[DFT-r2SCAN] Nb5ZrC5 (C2/m): net magnetic moment μ = 0.0 μB/atom
[r2SCAN+rVV10] GeMoSe5 (Immm): net magnetic moment μ = 0.0 μB/atom
[DFT-HSE06] NaLaAlMoO6 (P4/nmm): net magnetic moment μ = 0.0 μB/atom
[DFT-r2SCAN] MnPr2TlTe5 (P1) (remark: 4f moments left out): net magnetic moment μ = 0.0 μB/atom
[DFT-r2SCAN] AlIn5O4 (R-3m): net magnetic moment μ = 0.0 μB/atom
[DFT-r2SCAN] In2La (Imma): net magnetic moment μ = 0.1 μB/atom
[DFT-r2SCAN] RuFeLa6 (P2_1/m): net magnetic moment μ = 0.0 μB/atom
[DFT-r2SCAN] Sr2Ge2Si (P21/m): net magnetic moment μ = 0.0 μB/atom
[DFT-r2SCAN] Y2MgMoO6 (Pmmn) (remark: the magnetic order is undecided): net magnetic moment μ = 0.0 μB/atom
[DFT-r2SCAN] PdVAs (P-62m): net magnetic moment μ = 0.0 μB/atom
[DFT-r2SCAN] Ta7Si (Im-3m): net magnetic moment μ = 0.0 μB/atom
[r2SCAN+U] ReFeAcSrO6 (P4/mmm): net magnetic moment μ = 0.0 μB/atom